compound & space group & method & E_f [eV/atom] & lab value \\
\hline
rhombohedral Al2S3 (aluminum sulfide) & No. 167 & GGA-PBEsol & -1.11 & Al2S3 (P61): formation enthalpy -724 kJ/mol (single crystal, 298 K) \\
rhombohedral TaNbMo2O11 & No. 160 & PBE+D3(BJ) & -2.35 & - \\